First-principles data

crystal, symmetry, system, theory, remark, result
Nb6Cu7, R-3m, "(10-11) surface, 8.4 Å film", PBEsol, -, density of states within about 0.2 eV of the Fermi level 0.920 states/eV per atom
LaY₅Ni₄Au₄, "P1, no. 1", -, r2SCAN, -, formation energy -0.7 eV/atom
B₆P₅As, "Cm, no. 8", "point defect V_{P}× (site 1 of 5), 24-atom cell, from the pure elements", MACE-MPA-0 (machine-learned potential), "doubtful: the cell, or its vacuum, may be too small for this result", formation energy 3.8 eV
MgRu₂Ge₂, "I4/mmm, no. 139", "point defect Li_{Mg}, 1 in 5", r²SCAN+rVV10, -, density of states within about 0.4 eV of the Fermi level 0.446 states/eV per atom
TiPd₂Au₄, "C2/m, no. 12", -, PET-OMAD-S (machine-learned potential), -, shear modulus (Hill average) 58.43 GPa; Young's modulus (Hill average) 157.8 GPa; Poisson's ratio (Hill average) 0.351; longitudinal speed of sound in a polycrystal 4.026 km/s; transverse speed of sound in a polycrystal 1.931 km/s; elastic Debye temperature 257.2 K
Ba3Pd2Zn4, C2/m, "(001) surface, 8.8 Å film", MVS, doubtful, density of states within about 0.2 eV of the Fermi level 0.684 states/eV per atom
Ca3Ir2Zn3, Cmcm, "(001) surface, 22.2 Å film", LDA, doubtful: it includes the strain energy of another functional's geometry, surface energy 1.3 J/m2
CaNiSi₃, "I4mm, no. 107", "point defect V_{Si}× (5-fold site), 25-atom cell, from the pure elements", MS-B86bl, doubtful: it includes the strain energy of another functional's geometry, formation energy 1.1 eV